Computed values

- Ca2LaNi3Pt6 (R-3m): r2SCAN Curie–Weiss θ 174 K
- Sn2Al2PdIrY3 (#38): r2SCAN magnitude of the Pd quadrupole coupling constant 15.6 MHz, Pd NQR frequency ν_NQR (highest line) 4.25 MHz
- ilmenite-type SnCaO3, nitrogen dopant on an oxygen site: r2SCAN with HSE06 band edges zero-phonon line for hole capture in charge state -1 2.75 eV, reorganization energy for hole capture by the q = -1 defect 0.93 eV, mean phonon energy of the q → q + 1 hole-capture transition with q = -1 54 meV, lower bound on the Huang–Rhys factor S for hole capture in charge state -1 17.3, classical energy barrier for hole capture by multiphonon emission at charge -1 0.89 eV, Eem (radiative h⁺ capture, initial charge -1) 1.81 eV
- Au2RuMg8 (#71), 197Au Mössbauer spectrum: r2SCAN Mössbauer quadrupole splitting of gold 0.43 mm/s, electric field gradient Vzz at Au 3.62 ×10²¹ V/m², quadrupole asymmetry parameter for gold 0.84
- ZnIrSbO6 (P42nm), 193Ir Mössbauer spectrum: r2SCAN isomer shift (IS) at the Ir site relative to Ir metal -0.16 mm/s, Mössbauer quadrupole splitting of iridium 4.08 mm/s, electric field gradient Vzz at Ir 26.4 ×10²¹ V/m², quadrupole asymmetry parameter for iridium 0.05
- SrIrTeO6 (P312): r2SCAN electric field gradient Vzz at Ir -30.8 ×10²¹ V/m², quadrupole asymmetry parameter for iridium 0.31
- Au2Ta3 (#139), 197Au Mössbauer spectrum: r2SCAN Mössbauer quadrupole splitting of gold -1.23 mm/s, electric field gradient Vzz at Au -11.6 ×10²¹ V/m², quadrupole asymmetry parameter for gold 0.00
- WCa3O6 (#148), tungsten-site vacancy, 3a position (0, 0, 0), optimal growth conditions for forming this defect: r2SCAN with HSE06 band edges formation energy (EF = Eg/2) 8.18 eV
- amorphous TiO2, platinum at an interstitial site, ⟨…⟩ over sites: HSE06 (remark: this method failed its lab check; a learned potential made the glass) Anderson effective correlation energy U for the +3 charge state -0.15 eV, Anderson effective correlation energy U for the +2 charge state 1.96 eV, Anderson effective correlation energy U for the +1 charge state -0.74 eV
- amorphous Ti0.9La0.1O1.95 on GaN: r2SCAN (remark: a learned potential made the glass) ρ (insulator) 3.689 g/cm^3, optical dielectric constant of the insulator 4.467
- CrMn5 (Cmmm): r2SCAN + SOC MAE/V 0.094 MJ/m³, E_MCA 0.0087 meV per magnetic atom
- Bi4Pt3Te2 (#157): r2SCAN+rVV10 electric field gradient Vzz at Pt 10.1 ×10²¹ V/m², quadrupole asymmetry parameter for platinum 0.30
- IrRu4V5 (#123): r2SCAN Curie temp. 142 K
- Al4Ba3O9 (#2), p-type conduction: HSE06 + SOC (remark: The holes are so heavy that they may hop rather than move in bands, which the calculation assumes) max. power factor/τ (T = 600 K) 4.7 ×10¹⁰ W/(m K² s), max. power factor/τ (T = 900 K) 5.7 ×10¹⁰ W/(m K² s)
- Al2AuCu2 (#12): r2SCAN electric field gradient Vzz at Au -12.3 ×10²¹ V/m², quadrupole asymmetry parameter for gold 0.82
- MnTeO2 (R-3m): r2SCAN Curie–Weiss θ 4.4 K
- In2Zn2S5 (#160): r2SCAN + SOC (remark: The undoped crystal's own electrons and holes change the coefficient by 10 μV/K or more up to 10¹⁹ per cm³ at 600 K and up to 10¹⁹ at 900 K, and the second set's often at heavier doping and lower temperature too. Those values, of which some even have their sign reversed, hang on the gap, and on giving electrons and holes the same relaxation time. r2SCAN usually makes a gap too narrow. HSE06 gives these bands a gap of 0.85 eV) σc/τ (undoped, 900 K) 0.48 ×10¹⁸ per Ω m s
- MgSiO3 (#61), mobile electrons: HSE06 thermoelectric power at 900 K and a carrier density of 1e+18 cm⁻³ -529 μV K⁻¹, thermoelectric power at 900 K and a carrier density of 1e+19 cm⁻³ -333 μV K⁻¹, thermoelectric power at 900 K and a carrier density of 1e+20 cm⁻³ -151 μV K⁻¹
- PtRhMo (#107): r2SCAN electric field gradient Vzz at Pt 6.71 ×10²¹ V/m², quadrupole asymmetry parameter for platinum 0.00
- CaMg2N2 (P-3m1): r2SCAN polaron-renormalised hole mass 2.1 m0
- YTlTe2 (#166): r2SCAN+rVV10 and r2SCAN electron polaron effective mass 1.0 m0
- ZnAuTa2 (#35): r2SCAN electric field gradient Vzz at Au -7.85 ×10²¹ V/m², quadrupole asymmetry parameter for gold 0.95, magnitude of the Au quadrupole coupling constant 104 MHz, Au NQR frequency ν_NQR (highest line) 59.2 MHz
- TiCr2Se6 (#12): r2SCAN + SOC orbital contribution to the Cr magnetic moment with spins oriented along [−0.47 0 1] -0.014 μ_B, orbital contribution to the Ti magnetic moment with spins oriented along [−0.47 0 1] 0.000 μ_B, orbital moment μL of Cr for b-axis magnetisation -0.002 μ_B
- InBi3O6 (#148), lead dopant on a bismuth site, at the chemical potential limit most favorable to the defect: r2SCAN with HSE06 band edges formation energy (EF = Eg/2) 0.03 eV
- PdCo2 (#139): r2SCAN + SOC orbital moment μL of Pd for spins parallel to the c axis 0.028 μ_B
- VIrCaO6 (#15), 193Ir Mössbauer spectrum: r2SCAN Mössbauer quadrupole splitting of iridium -2.03 mm/s, electric field gradient Vzz at Ir -12.5 ×10²¹ V/m², quadrupole asymmetry parameter for iridium 0.58
- BaCoN3 (C2/m), at 300 K: r2SCAN lattice thermal conductivity 1.9 W/(m·K), κL (isotopically pure) 1.9 W/(m·K), lattice thermal conductivity of a polycrystal with 100 nm grains 1.4 W/(m·K), lattice contribution to the thermal diffusivity 1.1 mm²/s, anharmonic phonon linewidth as a percentage of phonon frequency (weighted by heat capacity) 3.3
- Al2ZnO4 spinel, lithium dopant on a zinc site: DD-RSH-CAM (remark: further charges may be stable) ε(0/+) − Ev 1.42 eV, Ec − ε(0/+) 6.49 eV
- CoEuF6 (#2): r2SCAN+U enthalpy of formation -3.0 eV atom⁻¹
- Hg4MgS5 (#119): HSE06 + SOC intrinsic electrical conductivity in the a direction divided by the relaxation time at 600 K 0.00058 ×10¹⁸ per Ω m s, intrinsic electrical conductivity in the a direction divided by the relaxation time at 900 K 0.022 ×10¹⁸ per Ω m s, σc/τ (undoped, 600 K) 0.00044 ×10¹⁸ per Ω m s, σc/τ (undoped, 900 K) 0.016 ×10¹⁸ per Ω m s
- Sc2IrPd (P4/mmm), 193Ir Mössbauer spectrum: r2SCAN Mössbauer quadrupole splitting of iridium 0.82 mm/s, electric field gradient Vzz at Ir 5.32 ×10²¹ V/m², quadrupole asymmetry parameter for iridium 0.00
- Ba2MgAu6Al (R-3m), 197Au Mössbauer spectrum: r2SCAN Mössbauer quadrupole splitting of gold -2.07 mm/s, electric field gradient Vzz at Au -18.7 ×10²¹ V/m², quadrupole asymmetry parameter for gold 0.49